At the r2SCANh level, PbLaO2Cl [Cmcm] shows a total magnetic moment per atom of 0.0 μ_B/atom.

At the r²SCAN level, RbNaIrO4 [P2/c] shows a total magnetic moment per atom of 0.0 μ_B/atom.

According to r²SCAN, WCoGe [Pnma] has a total magnetic moment per atom of 0.1 μ_B/atom.

According to r²SCAN, Li5Ga2Al3O10 [R3m] has a total magnetic moment per atom of 0.0 μ_B/atom.

According to r2SCAN+U, VP2O7 [Fdd2] has a total magnetic moment per atom of 0.0 μ_B/atom.

According to r²SCAN, alpha-Ta5Si3 [I4/mcm] has a total magnetic moment per atom of 0.0 μ_B/atom.

At the r2SCAN+U level, PtVCl6 [R-3] shows a total magnetic moment per atom of 0.0 μ_B/atom.

According to GGA-PBE, Cs2MoO4 [Cmcm] has a total magnetic moment per atom of 0.0 μ_B/atom.

At the r2SCAN+rVV10 level, Nb2VS4 [Cc] shows a total magnetic moment per atom of 0.0 μ_B/atom.

At the r2SCAN+U+rVV10 level, Cs3Co2Cl9 [P-3m1] shows a total magnetic moment per atom of 0.3 μ_B/atom.

At the r2SCAN+rVV10 level, Cs2LiGaF6 [P-3m1] shows a total magnetic moment per atom of 0.0 μ_B/atom.

At the r²SCAN level, GdZrAu2Ga2 [P-6m2] shows a total magnetic moment per atom of 1.3 μ_B/atom.